Within r²SCAN, the Hf-Ga pair (HfZr–GaZr) in monoclinic zirconium dioxide (P2_1/c) (net charge -1 e) is found to have an O Bader charge (one atom, 3.1 Å from the defect center) of -1.35 e, a Zr Bader charge (one atom, 3.2 Å from the defect center) of 2.66 e, a Zr Bader charge (one atom, 3.3 Å from the defect center) of 2.66 e, an O Bader charge averaged over 2 atoms located 3.3 Å from the center of the defect of -1.35 e, an O Bader charge (one atom, 3.7 Å from the defect center) of -1.37 e and an O Bader charge (one atom, 4.2 Å from the defect center) of -1.31 e.

Within r²SCAN, a Ga atom (with a share of the trapped electrons; neighbours O at 1.84, 1.92 and 1.95 Å; nearest metal In at 2.67 Å; 3.8 Å from the defect) at interstitial H (charge -1; as a hydroxyl; nearest metals In at 2.5 Å, In at 2.5 Å, Zn at 2.9 Å, In at 2.9 Å and Zn at 3.0 Å) in amorphous InGaZnO_x (In/Ga/Zn molar ratio 2/1/3) (remark: such values missed their lab check; a learned potential made the glass; metals trap two of the electrons, and in HSE06 such forms are almost never as stable as charge +1; includes a lasting rearrangement of the glass; the sign means little, as η is near 1) is found to have a ⁷¹Ga quadrupole coupling constant (C_Q) of -14.4 MHz and an electric field gradient asymmetry parameter of 0.99.

Within r2SCAN+rVV10, WSe2 (P63/mmc) (2H polytype, in shear on (0001) along [1-100], other stresses relaxed) is found to have a d(W–Se) of the most stretched bond at shear strain γ = 0% of 2.531 angstrom, a d(W–Se) of the most stretched bond at shear strain γ = 1.4% of 2.532 angstrom, a d(W–Se) of the most stretched bond at shear strain γ = 2.4% of 2.533 angstrom, a d(W–Se) of the most stretched bond at shear strain γ = 3% of 2.533 angstrom, a d(W–Se) of the most stretched bond at shear strain γ = 3.5% of 2.533 angstrom and a d(W–Se) of the most stretched bond at shear strain γ = 4.4% of 2.533 angstrom.

A hydroxyl's O at interstitial H (charge -1; with two electrons trapped on metals) in amorphous InGaZnO_x (In/Ga/Zn molar ratio 10/1/1) was studied in r²SCAN (remark: such values missed their lab check; a learned potential made the glass; most sites may ionize in a larger cell; some sites aren't minima in HSE06; most sites include a lasting rearrangement of the glass; most sites are probably less stable than at charge +1), where its mean absolute ¹⁷O NQCC (C_Q) of 30 oxygen sites equals 5.58 MHz, its 30-site minimum of the magnitude of C_Q = eQV_zz/h for O-17 equals 3.96 MHz, its largest absolute ¹⁷O quadrupole coupling constant C_Q among 30 sites equals 7.09 MHz, its variability (1 SD) in the magnitude of the ¹⁷O QCC (C_Q) across 30 sites equals 0.83 MHz, its mean abs(C_Q) of ¹⁷O over 7 sites coordinated by 2 In equals 5.70 MHz and its ¹⁷O C_Q magnitude (mean of the 3 sites with 2 In and 1 Ga neighbors) equals 5.58 MHz.

the gas-phase metathesis NbBr5 + Al(N(CH3)2)3 → Nb(N(CH3)2)Br4 + Al(N(CH3)2)2Br was studied in r2SCAN-D4//ωB97X-D3(BJ) (remark: not checked against measurements), where its reaction enthalpy ΔHr (298 K) equals -83.4 kJ mol⁻¹.

Within HSE06, a Zn dopant on a Ge site (ZnGe) in tetragonal germania (charge -1, spin 1/2, about D2h symmetry, nucleus: Zn with 6 O at 1.95 to 2.02 Å, part of the defect and with the most spin) (remark: the isotropic part lacks core polarization) is found to have a smallest-magnitude principal value of the ⁶⁷Zn hyperfine tensor of -44.9 MHz, a zinc-67 hyperfine interaction along the principal axis of intermediate coupling strength of -45.1 MHz and a ⁶⁷Zn principal hyperfine coupling constant (largest in magnitude) of -121 MHz.

Within PBE0-D3(BJ) on r2SCAN+rVV10 geometries, the reaction B-C + CH3OH → B-OCH3 + H-C of one molecule with one B-C bond in non-crystalline SiBCN with 8 atom % H (represented by Si28B24N54C8H10) (for one typical 1.55 Å bond joining the target B (neighbors: 2 N, 1 C) to the leaving C (neighbors: 2 B, 2 Si, angles to this bond 99°, 111° and 118°)) (remark: the same calculation in r2SCAN+rVV10 missed its lab check on reaction energies; the glass is a bond-switching model; this glass's gap and easiest reactions may be those of defects) is found to have an energy of the product minus that of the free molecule plus the empty glass of -0.03 eV.

Within RPBE on r2SCAN geometries, Os diffusing by the vacancy mechanism in HfB2 (hafnium diboride) (P6/mmm) (substitutional on the Hf site, paired with V_Hf) (remark: not checked against measurements; an upper bound; activation energies built on it missed their lab check) is found to have a migration energy in the (001) plane of 5.36 eV, an upper limit on the migration energy for diffusion in all three dimensions of 8.35 eV and a highest saddle-point energy for solute jumps, relative to the most stable solute–vacancy pair of 4.26 eV.

Within HISS, the nitrogen-vacancy–hydrogen complex near the interface of Si3N4-capped polar GaN (1.2 Å from the Ga-face GaN (0001) interface (interface 1) into the amorphous Si3N4) (remark: one site in one model; the passivant doesn't stay bonded at the defect; the same calculation in HSE06 missed its lab check) is found to have an ε(+2/0) − E_VBM, GaN of 2.46 eV.

K dissolved in V2N (divanadium nitride) (P-31m) (chemical-potential range limited by precipitation of the pure elements or by vacancies forming spontaneously, without other compounds as competing phases) was studied in PBEsol on r2SCAN geometries (remark: the same calculation in r2SCAN missed its lab check), where its activation energy for V-vacancy-mediated diffusion at equilibrium under V-rich conditions, referenced to the most stable site equals 4.84 eV and its equilibrium activation energy for diffusion by the V vacancy mechanism, relative to its most stable site (N-rich limit) equals 3.15 eV.

Within rev-vdW-DF2, an ordered monolayer of the amine C10H6F17N (R-NH2 → RNH2*, R = 1H,1H,2H,2H-perfluorodecyl) on bare Rh(111) (3.22 molecules per nm², 2 per cell) is found to have a number of tail bonds in the gauche conformation of 0 per cell, a mean number of adsorbate–substrate bonds of 1 per molecule and a mean bond length between adsorbate N and surface Rh of 2.15 angstrom.

the aqueous conversion of [Fe(C7H5O2)(H2O)5]²⁺ (octahedral, sextet, ligand bound by 1 carboxyl O) to [Fe(C7H5O2)(H2O)4]²⁺ (octahedral, sextet, ligand bound by 2 carboxyl O) (balanced by liquid water; ligand, in any protonation state: benzoate) was studied in r2SCAN-D4/SMD//B3LYP-D4 with no outer waters (remark: not checked against measurements), where its ΔG°(25 °C) equals 13.3 kJ mol⁻¹.

A free-standing (010) slab, 1.7 nm thick, of HfSi2 (hafnium disilicide) (Cmcm) (11 atomic layers, Si termination top and bottom, bulk-truncated d12(Si–Hf) = 2.10 Å) was studied in RPBE on rescaled r2SCAN geometries (remark: this method missed its lab check on elements' work functions), where its workfunction ϕ equals 5.15 eV.

The P-Be pair (PC–BeSi) in 4H-silicon carbide (ground-state configuration in each charge state) was studied in r²SCAN (remark: the spin is unsure; not checked against measurements), where its trap level Et − Ev (+1/0) equals 0.03 eV, its shift per unit pressure of the (+1/0) defect level measured from the valence band edge, ET − EV equals 4 meV/GPa and its ∂(E_CBM − ε(+1/0))/∂P equals -2 meV/GPa.

The reaction 1/2 H2(g) → H(surface) on initially bare NbN(100), after adsorbing 15.5 H per nm² (0.78 nm² cell) was studied in r2SCAN+rVV10 (remark: not checked against measurements; a rebuilt layer, which a real surface needn't reach), where its mean ΔE_rxn from zero up to this coverage equals -0.15 eV and its mean energy of reaction for raising the coverage from 10.3 per nm² to this value equals -0.19 eV.

Within r2SCAN+rVV10, a gain peak (mostly the antisymmetric deformation of CH3 bonded to C) in the infrared difference spectrum (after less before, reacting groups only, field normal to the surface, 20 cm-1 line width) of the step O-H* + ZnEt2 → O-ZnEt* + C2H6 on amorphous InGaZnO4 slab bearing 6.9 OH per square nanometer of surface (computational cell 1.2 nm² in area) (remark: not checked against measurements; one small patch, and a learned potential made the glass; noisy force constants; the product may have lower forms) is found to have an IR band strength gained per cell, quoted for a single line with the same peak height of 1.3 km/mol.